First-principles data

compound, space group, system, method, remark, result
LuPrO3, #62, -, HSE06 hybrid DFT, without spin-orbit coupling, HSE06 Fermi surface complexity factor for electrons 0.9; HSE06 conduction-band effective mass in the light-mass direction 0.61 m0; HSE06 conduction-band effective mass in the heavy-mass direction 0.82 m0; minimum vertical separation between the two lowest conduction bands near the CBM (HSE06) 0.00 eV; assured electron Fermi-surface complexity factor N_v*K* at the HSE06 level 0.9; assured electron density-of-states effective mass (HSE06) 0.56 m0
ZnNi2O3(O2), C2/m, (20-1) surface, r2SCAN meta-GGA, -, workfunction 5.87 eV
In5P3S3, #25, -, DD-r2SCANH with spin-orbit coupling, -, calculated band gap 1.97 eV
ErSeI, #59, -, r2SCAN+D4, -, volume 35.1 Å³ per atom
Ge2Se3, #14, -, r2SCAN meta-GGA, -, volume 27.2 Å³ per atom
Cu2MgSnTe4, I-42m, -, a fit to the RPA's screening (on r2SCAN's bands), -, reciprocal screening length 1.14 Å⁻¹
Mo7AgBa24O48, #2, -, r2SCAN meta-GGA, -, volume 16.2 Å³ per atom
Na2CdSnS4, I-4, -, HSE06 hybrid DFT, -, net magnetic moment μ 0.00 μ_B/atom
K2MgSnS4, I-4, -, r2SCAN+rVV10, -, calculated band gap 3.00 eV
potassium tin tribromide, #62, -, r2SCAN+rVV10, -, shear modulus 9 GPa; E-modulus 24 GPa
LaTl3O6, #206, -, HSE06 hybrid DFT, -, calculated minimum direct band gap 1.34 eV
SnZn2S4, #121, -, DD-r2SCANH with spin-orbit coupling, -, DD-r2SCANH minimum direct gap minus fundamental gap 0.00 eV
Al3Pd4Ca2, #64, -, r2SCAN meta-GGA, -, shear modulus 34 GPa; E-modulus 92 GPa
In3Ag4Na2 (0001) surface, #164, -, the study of adsorption in BEEF-vdW (on RPBE's structures), -, BEEF-vdW ensemble uncertainty in the H adsorption energy 0.12 eV; BEEF-vdW ensemble uncertainty in the Cl adsorption energy 0.21 eV; Bayesian error estimate (BEEF-vdW) for the difference in hydrogen and chlorine adsorption energies 0.26 eV
HfCrGe2, Pbam, -, r2SCAN meta-GGA, -, bulk modulus 112 GPa
Hf2CSe, P63/mmc, -, r2SCAN meta-GGA, -, volumetric mass density 11.73 g cm⁻³; energy relative to competing phases -99 meV atom⁻¹; cohesive energy E_c 7.02 eV per atom; density of states at the Fermi energy 0.15 per eV per atom